Computed values

Formula & Symmetry & Theory & Result & experimental value \\
\hline
CsHgHF$_6$ & Cm & r2SCAN shifted to the HSE06 gap & RI (long-wavelength limit) 1.69; electronic dielectric constant 2.87; real refractive index (589 nm) 1.84; long-wavelength birefringence 0.393; birefringence value (Δn) at λ = 589 nm 0.566; energy at which direct absorption first reaches 1 per micrometre 2.13 eV & - \\
Tl$_3$YPu$_2$Te$_6$ & C2/m & r2SCAN+rVV10 shifted to the HSE06 gap & RI (long-wavelength limit) 2.95; electronic dielectric constant 8.68; real refractive index (589 nm) 3.31; long-wavelength birefringence 0.071; birefringence value (Δn) at λ = 589 nm 0.244; energy at which direct absorption first reaches 1 per micrometre 1.58 eV & - \\
CuSe$_3$O$_9$ & Cc & r2SCAN shifted to the HSE06 gap & RI (long-wavelength limit) 1.78; electronic dielectric constant 3.17; real refractive index (589 nm) 1.82; long-wavelength birefringence 0.114; birefringence value (Δn) at λ = 589 nm 0.127; V-number 31 & - \\
K2TlPu3O12 & R-3m & r2SCAN shifted to the HSE06 gap & RI (long-wavelength limit) 2.27; electronic dielectric constant 5.15; real refractive index (589 nm) 2.57; long-wavelength birefringence 0.193; birefringence value (Δn) at λ = 589 nm 0.485; energy at which direct absorption first reaches 1 per micrometre 2.43 eV & - \\
C12H19NO4 & P21 & r2SCAN+rVV10 shifted to the HSE06 gap & RI (long-wavelength limit) 1.66; electronic dielectric constant 2.76; real refractive index (589 nm) 1.69; long-wavelength birefringence 0.136; birefringence value (Δn) at λ = 589 nm 0.152; V-number 36 & - \\
CsPa(PO$_4$)$_2$ & P$\bar{3}$ & r2SCAN shifted to the HSE06 gap & RI (long-wavelength limit) 1.64; electronic dielectric constant 2.67; real refractive index (589 nm) 1.66; long-wavelength birefringence 0.018; birefringence value (Δn) at λ = 589 nm 0.018; V-number 38 & - \\
CaTiO3 & R-3 & r2SCAN shifted to the HSE06 gap & RI (long-wavelength limit) 2.03; electronic dielectric constant 4.13; real refractive index (589 nm) 2.08; long-wavelength birefringence 0.121; birefringence value (Δn) at λ = 589 nm 0.135; V-number 31 & CaTiO3 (Pnma): electronic permittivity 6 (300 K); CaTiO3 (perovskite, Pnma): refractive index 2.38 (at 589 nm, mean index), size of the birefringence 0.017 (at 589 nm) \\
C12H17ClN2OS & P-1 & r2SCAN+rVV10 shifted to the HSE06 gap & RI (long-wavelength limit) 1.75; electronic dielectric constant 3.07; real refractive index (589 nm) 1.79; long-wavelength birefringence 0.199; birefringence value (Δn) at λ = 589 nm 0.227; V-number 27 & - \\